DFT results

- La2VN3 (lanthanum vanadium nitride) (Immm, #71): r2SCAN meta-GGA V/N 15.3 A^3/atom
- In-Sn-Bi compound In5SnBi3 (P-43m, #215), (210) slab: r²SCAN+rVV10 work function 4.09 eV
- K2MnV2O7 (potassium manganese vanadium oxide) (P-42_1m, #113): r²SCAN+U density 2.82 g/cc, E_compound − E_competing phases -13 meV atom⁻¹
- CaHfGe2 (calcium hafnium germanide) (R-3m, #166): r2SCAN meta-GGA density 6.41 g/cc, E_compound − E_competing phases 254 meV atom⁻¹, cohesive energy per atom 4.53 eV/atom, DOS at EF 0.47 per eV per atom
- Ni3Pd2Cu3 (P4mm): r2SCAN meta-GGA K0 183 GPa
- Zr9C (zirconium carbide) (P-3m1, #164): r2SCAN meta-GGA density 6.32 g/cc, E_compound − E_competing phases 81 meV atom⁻¹, cohesive energy per atom 6.02 eV/atom, DOS at EF 0.70 per eV per atom
- Rb2TiSe2S (P-1, #2): HSE06 hybrid DFT calculated lowest direct bandgap 2.22 eV
- CuGaO (P-3): r2SCAN meta-GGA V/N 11.4 A^3/atom
- Mg3FeInN4 (magnesium iron indium nitride) (Pc, #7): r2SCAN meta-GGA E_form -0.56 eV/atom
- CaB4O7 (calcium tetraborate) (Pmn2_1, #31): HSE06 hybrid DFT calculated lowest direct bandgap 8.93 eV
- CrHfO5 (P41212): r²SCAN+rVV10 V/N 14.8 A^3/atom
- Zn3WO6 (zinc tungsten oxide) (P1, #1): r2SCAN meta-GGA density 6.78 g/cc, E_compound − E_competing phases 55 meV atom⁻¹, cohesive energy per atom 4.83 eV/atom
- Sc2Co3Si (scandium cobalt silicide) (P6_3/mmc, #194), (10-12) slab, spin-paired calculation: DFT (PBEsol) work function 3.38 eV
- LiSnBr3 (lithium tin bromide) (R3c, #161): r²SCAN+rVV10 E_form -1.17 eV/atom
- Nb3Mn3AlSi2 (niobium manganese aluminum silicide) (P-62m, #189): r2SCAN meta-GGA density 6.46 g/cc, E_compound − E_competing phases 56 meV atom⁻¹, cohesive energy per atom 5.11 eV/atom, DOS at EF 0.48 per eV per atom
- NaCuNi3O8 (sodium copper nickel oxide) (P6_3/mmc, #194): r²SCAN+U shear modulus G 39 GPa, Young's modulus 99 GPa